Simulation summary

| compound | space group | case | measured | theory | remark | result |
|---|---|---|---|---|---|---|
| Ca2Pd5P2 | P4/mmm | - | - | DFT-r2SCAN | - | density 7.46 g/cm³; energy above competing phases 37 meV/atom; cohesive energy 4.36 eV/atom; states at Fermi level 0.25 per eV per atom |
| CaGaP | Pnma | (2 1 0) surface | - | DFT-r2SCAN | - | work function 3.5 eV |
| Y2Zr2N3 | Cm | - | - | DFT-r2SCAN | - | bulk modulus 160 GPa |
| caesium tin iodide | Pnma | - | - | the study of doping limits (r2SCAN, against HSE06's band edges) | - | p-type doping limit above the valence-band top 0.16 eV |
| CdZn4Se5 | I-4m2 | - | - | a search for surface states (r2SCAN+rVV10) | may differ on a face or cut of like energy | computed reach of empty surface states into the gap 0.00 eV; computed reach of filled surface states into the gap 0.00 eV; computed part of the gap that surface states fill 0.00 eV |
| β-zinc pyrovanadate | C2/m | - | - | DFT-r2SCAN | - | density 4.30 g/cm³; energy above competing phases 23 meV/atom; cohesive energy 5.12 eV/atom |
| CaZnF4 | I41/a | (213) surface | - | DFT-r2SCAN | - | surface energy 0.7 J/m2 |
| dibismuth tritelluride | R-3m | start: HSE06 | band gap 0.15 eV (300 K) | GW (G0W0 from HSE06) | - | computed band gap 0.7 eV |
| AgAsO3 | R-3 | V_O (q = 0) center | - | DFT-r2SCAN | - | change of the net moment by a vacancy 0.00 μB |
| BeGa2Te4 | I-4 | - | - | G0W0 with spin-orbit coupling | - | computed band gap 1.6 eV |
| Mg2Al2Se5 | P-3m1 | (0001) surface | - | r2SCAN+rVV10 | - | surface energy 0.1 J/m2 |
| lakargiite (calcium zirconium trioxide) | - | (0 0 1) surface | - | DFT-r2SCAN | - | surface energy 1.3 J/m2 |
| arsenenic acid | P21/c | - | - | r2SCAN+rVV10 | - | depth of the self-trapped hole's level 3.82 eV; hole self-trapping energy 1.477 eV |
| Ti4Ni4Ge7 | I4/mmm | (310) surface, no spin | - | DFT-r2SCAN | - | work function 4.5 eV |
| RbHgSbSe3 | P21/c | (1 0 -1) surface | - | r2SCAN+rVV10 | - | surface energy 0.4 J/m2 |
| Nb2VC2 | R-3m | (01-18) surface | - | DFT-r2SCAN | - | surface energy 2.3 J/m2 |
| AgAlTeS | I212121 | - | - | DFT-HSE06 | - | computed band gap 1.9 eV |
| TaNi2 | Fd-3m | no spin | - | DFT-r2SCAN | - | computed band gap 0.0 eV |
| Mo20ZnB11 | P422 | no spin | - | DFT-r2SCAN | - | formation energy -0.3 eV/atom |
| tetragonal holmium digermanate | - | ion: H, by: interstitial, directions: 1 | - | a search for hops corrected in HSE06 (with a learned potential, which alone relaxed some or all structures) | - | migration barrier for interstitial H along the easiest path, by HSE06 0.544 eV |
| Zn2TeO5 | C2/c | - | - | DFT-r2SCAN | - | energy of the cheapest swap of two unlike atoms 3.34 eV |
| wurtsalt ZnZrN2 | P3m1 | (11-20) surface | - | HSE06, as a correction to r2SCAN+rVV10 | a learned potential puts a cut that couldn't be used 0.16 J/m² lower | ionisation energy by HSE06 at the most stable face 4.62 eV; electron affinity by HSE06 1.40 eV |
| Ag2MgSiS4 | I-4 | ion: Ag, by: vacancy, directions: 3 | - | HSE06 (on a learned potential's structures, which DFT didn't relax again where its forces were small, with any size correction from that potential's own relaxations, and in HSE06's lattice) | - | migration barrier for Ag by vacancies in all three directions, by HSE06 0.409 eV |
| Zr3NiGe2 | Pnma | - | - | DFT-r2SCAN | - | elongation of the equilibrium shape 1; flatness of the equilibrium shape 1.09; share of the equilibrium shape on its main form of face 26.4 %; mean surface energy of the equilibrium shape 1.80 J/m²; formation energy of a 5 nm particle -0.546 eV per atom; sphericity of the equilibrium shape 0.95 |